Compound & Symmetry & Case & Functional & Remark & Result \\
\hline
(111) surface of copper, initially bare, with 9.1 chlorine atoms added per square nanometer & - & recoil ejection of Cu from the surface, kick along the outward normal to the Cu atom, which has 9 Cu-Cu and 3 Cu-Cl bonds to the surface and lies 1.60 Å below the highest atom, 0.66 nm² cell at 0 K & DFT (r2SCAN) & - & average Cu–Cu bond distance to the substrate before the kick 2.60 Å; ⟨d(Cu-Cl)⟩ to the surface before the kick 2.50 Å; net atomic charge from Bader analysis of the Cu atom about to be kicked 0.36 e; mean Bader charge on the bonded Cl neighbors before the kick -0.48 e; mean Bader charge on the bonded Cu neighbors before the kick 0.16 e \\
diamond (C) & - & S$_\text{C}$–Ge$_\text{C}$, charge -1, spin 1/2, about Cs symmetry, nucleus: C with 4 C at 1.50 to 1.58 Å, 1.5 Å from the atom with the most spin & r2SCAN on HSE06 geometries & - & spin density integrated over the atom's Voronoi cell 0.007 electrons \\
aqueous conversion of [TiO(C2H4O2)2(H2O)3]²⁺ (distorted octahedral, singlet, ligand bound by 2 carboxyl O, protonated at carboxyl O ×2) to [Ti(C2H3O2)(C2H4O2)(OH)(H2O)3]²⁺ (pentagonal bipyramidal, singlet, ligand bound by 3 carboxyl O, protonated at carboxyl O) & - & balanced by liquid water; ligand, in any protonation state: acetate & r2SCAN-D4/SMD//B3LYP-D4 with no outer waters & not checked against measurements & ΔG⦵ at 25 °C -5.8 kJ/mol \\
O-vacancy defect close to the Al$_2$O$_3$-on-InP(001) interface (InP termination: In) & - & 4.6 Å into the amorphous Al2O3 from interface 1, the upper cation-terminated (001) face of InP against Al2O3, at a site bonded to 3 Al & hybrid DFT (HSE06) & one site in one model; one charge is only metastable; a charge may be bound only by the small cell; a lower structure may be missing; this method missed its lab check & (+2/+1) charge transition level above the VBM of InP 2.82 eV; distance below the InP CBM of the Fermi level at which charge states +2 and +1 have equal formation energy -1.50 eV; E(+2/+1) − E$_V$, with E$_V$ of amorphous Al$_2$O$_3$ 4.33 eV; E$_{CBM}$(a-Al$_2$O$_3$) − ε(+2/+1) 1.11 eV; (+2/0) charge transition level above the VBM of InP 2.67 eV; distance below the InP CBM of the Fermi level at which charge states +2 and 0 have equal formation energy -1.35 eV \\
perovskite-type BaTiO$_3$ in which bismuth replaces 2 of the barium atoms and scandium replaces 2 of the titanium atoms in 8 formula units & - & one quasi-random cell, stress-free, space group Cm, pseudocubic axes a ≤ b ≤ c & DFT-LDA & the same calculation in PBEsol on the r2SCAN+rVV10 structure missed its lab check & clamped-ion permittivity ε$_∞$,a 5.96; ion-clamped dielectric constant along b 5.96; electronic (ion-clamped) permittivity along c 5.59 \\
2H-MoSe2 (P63/mmc) with F on 1% of the Se sites (3.2×10²⁰ cm⁻³) & - & bulk layered crystal, periodic array of neutral dopants, at the undoped r2SCAN+rVV10 lattice, site symmetry m, no spin-orbit coupling & r2SCAN on r2SCAN+rVV10 geometries & not checked against measurements; another form is close in energy, and other methods may prefer it & cell volume times rms matrix element of the dopant potential between conduction states separated by 0.76 Å⁻¹ and lying 0.00 eV from the band edge 24 eV Å³ \\
TiSi & #62 & vacancy-assisted silver migration, on Si's site, paired with a vacancy of Si, axes b < c < a & RPBE on r2SCAN geometries & not checked against measurements & impurity–vacancy binding energy (positive if attractive) 0.04 eV \\
a-GeSe & - & reaction Ge-Ge + H2O → Ge-OH + H-Ge of one molecule with one Ge-Ge bond, at one 2.56 Å bond picked as typical, with the attacked Ge bonded to 1 Se and 2 Ge, and the leaving Ge to 1 Se and 3 Ge at angles of 98°, 128° and 132° to the bond, before the molecule comes & r2SCAN+rVV10 & a learned potential made the glass & net Bader charge of the germanium atom under attack 0.38 e; Bader charge of the leaving germanium 0.30 e \\
adsorbate-free W (110) facet & - & surface W atom (bonded to H and 10 W; level with the adsorbate-free surface's top heavy atom; one of 2 alike) beside the adsorbed product of the step NMe2* → MeN=CH2* + H* (earlier: NMe2 is adsorbed alone), coverage 0.88 per nm² & r2SCAN on r2SCAN+rVV10 geometries & the product may have lower forms & Bader charge on W in the ground state 0.11 e; QTAIM charge of W in the presence of the core hole, including the hole's charge -0.48 e \\
diamond cubic Si & #227 & Ga$_\text{Si}$–Au$_\text{Si}$, charge -1, spin 1/2, about Cs symmetry, nucleus: Si with 3 Si at 2.32 to 2.36 Å and 1 Au at 2.36 Å, 4.1 Å from the atom with the most spin & PBEsol on HSE06 geometries & rough, as it's sensitive to the k-mesh; the isotropic part lacks core polarization & ²⁹Si a$_{iso}$ 12.8 MHz; A$_{dip}$(²⁹Si) (A∥ = A$_{iso}$ + 2A_dip) 0.78 MHz \\
decomposition of SiH$_2$Cl$_2$* to SiH$_2$Cl* + Cl* on Co/Si-terminated CoSi(100) preloaded with 1.9 (EtCp)/nm² & - & 1.56 nm² cell & rev-vdW-DF2 & this method missed its lab check on clean surfaces' barriers; the barrier may be too high, as the path starts above the reactants' lowest state; the clean surface's value is doubtful; the clean surface's cell may differ in width & TS energy shift, covered minus clean surface, gas-referenced 0.14 eV \\
beta-Si$_3$N$_4$ & - & V$_\text{N}$–Hf$_\text{Si}$, charge 0, spin 1/2, on the N site with 3 Si at a mean 1.73 Å, about Cs symmetry, nucleus: Hf with 4 N at 2.01 to 2.74 Å, part of the defect and with the most spin & hybrid DFT (HSE06) & hardly checked against measurements for such a metal; the orbital term is left out, and may be large; the isotropic part lacks core polarization & ¹⁷⁷Hf HFC principal value A$_{ii}$ (lowest in magnitude) -9.22 MHz; ¹⁷⁷Hf A-tensor eigenvalue of intermediate magnitude 20.3 MHz; ¹⁷⁷Hf A-tensor eigenvalue of largest magnitude -26.4 MHz \\
isolated Zr adatom on clean wurtzite ZnO(10$\bar{1}$0) & - & - & r2SCAN+rVV10 & this method missed its lab check on metal adatoms; a lower site may have been missed; one such structure, met by chance & E$_{ad}$ from the free atom, after surface incorporation or rearrangement -7.489 eV \\
amorphous SiO$_2$ film on amorphous InGaZnO$_4$ & - & O atom (bonded to 1 Si at 1.69 Å, 1 Ga at 1.87 Å and 1 In at 2.33 Å; 3.0 Å from the defect's centre; 0.1 Å into the amorphous InGaZnO4 from the interface) at an O vacancy with added S (charge 0; 1.5 Å into the amorphous InGaZnO4 from the interface) in a stack & PBEsol ΔSCF on HSE06 geometries & atoms' shifts narrowly missed their lab check; one small model of the interface & core-level shift (CLS) of O 1s from its mean binding energy inside the pristine (defect-free) amorphous InGaZnO$_4$ 1.04 eV; oxygen 1s chemical shift excluding final-state screening, referred to the average photoemission line inside the amorphous InGaZnO$_4$ film without the defect 0.30 eV; final-state term in ΔE$_B$(O 1s), taking the interior mean of the defect-free amorphous InGaZnO$_4$ as zero 0.74 eV \\
hexagonal GaN & - & V$_\text{N}$–P$_\text{N}$, net spin 1 μB at charge 0 and 0 μB at charge -1 & DD-r2SCAN & such values missed their lab check & emission linewidth at 0 K for hole capture by the -1 charge state 0.40 eV \\
gas-phase formation of HfH$_2$(CH$_3$O)$_2$ and CH$_3$OH from HfH(CH$_3$O)$_3$ and H$_2$ by protonolysis & - & - & ωB97M-V//ωB97X-D3(BJ) & this method missed its lab check on activation energies; the saddle lies below the separated products & H(TS) − H(separated reactants) at 298 K on the singlet (S = 0) surface 133.6 kJ/mol \\